Cu1 Li1 S4 Ta2 (R3̄m, rhombohedral) by r2SCAN => calculated E_g 0.32 eV
K2 O2 Zn1 (Ibam, orthorhombic), start: r²SCAN by GW (G₀W₀@r2SCAN) => calculated E_g 4.50 eV
Na2HfO3 (C2/m) by HSE06 => calculated E_g 6.26 eV
Al1 Lu1 O3 (P6₃/mmc, hexagonal) by DD-r2SCANH with spin-orbit coupling => calculated E_g 6.76 eV